Task: estimate the PBE+D3(BJ) result for chlorine on a lattice site in trigonal Te (space group No. 154) (1 in 27).
Answer: unit-cell parameter a 4.285 Å, c-axis length 5.986 Å, mean dopant-site bond length (CN = 2) 2.901 Å and change in average atomic volume -1.626 %

Q: What does DFT-r2SCAN give for YScIn2N4 (space group Cm)?
A: The unit-cell parameter a is 11.00 Å, the b is 3.328 Å, the c-axis length is 5.710 Å and the lattice parameter β (conventional cell) is 99.33 deg.

Task: estimate the PBE+D3(BJ) result for HfVS4 (space group P2/m).
Answer: unit-cell parameter a 5.583 Å, b 3.416 Å, c-axis length 5.934 Å, ρ 5.248 g/cm^3, mean distance to the closest neighbouring atom 2.416 Å and lattice parameter β (conventional cell) 90.14 deg

Q: What does r²SCAN+D3(BJ) give for Cd substituting for Al in ScAlSe3 (space group P3m1) (1 in 7)?
A: The unit-cell parameter a is 3.856 Å, the c-axis length is 9.623 Å, the mean dopant-site bond length (CN = 4) is 2.621 Å and the change in average atomic volume is 1.484 %.